Simulation summary

Heusler Ru2MnSi, transition: Néel by PBE linear response, Monte Carlo -> Néel temperature from linear-response theory 339 K; vs experiment: Néel temperature 313 K (L21)
La4Lu (space group #166) by r2SCAN+rVV10 -> max. atomic moment 0.16 μB, μ0M 0.00 T, magnitude of the spin polarization at the Fermi level 0.0 %, energetic preference for ferromagnetism over the lowest-lying alternative ordering -17 meV per magnetic atom